DFT results

- Sn$_{4}$S$_{4}$Se$_{3}$Te (P3m1): r2SCAN+rVV10 electronic density of states near the Fermi level (within about 0.4 eV) 0.159 states/eV per atom
- Li$_{3}$ScBi$_{2}$ (P$\bar{3}$m1): r2SCAN meta-GGA electronic density of states near the Fermi level (within about 0.2 eV) 0.125 states/eV per atom
- Ge$_{3}$ZrO$_{8}$ (P$\bar{4}$2m), in the Hf$_{3}$ZrO$_{8}$ lattice: SCAN+rVV10 calculated E$_{g}$^dir 0.379 eV
- GeSe$_{2}$ (I$\bar{4}$2d), (110)-plane biaxial strain: -1%: PBEsol+D3(BJ) calculated band gap 1.67 eV [experiment: unstrained GeSe2 (amorphous): optical gap = 2.24 eV (298 K, approximate)]
- Ti$_{4}$AuC$_{2}$As (P$\bar{6}$m2): GGA-PBEsol volume 13.3 Å³ per atom
- Ga$_{3}$BP$_{4}$ (I$\bar{4}$2m): HSE06 hybrid DFT calculated band gap 1.91 eV
- LiS (P6$_{3}$/mmc): GGA-PBEsol electron band mass 0.52 mₑ
- La$_{2}$InTe (R$\bar{3}$m): GGA-PBEsol enthalpy of formation -0.95 eV per atom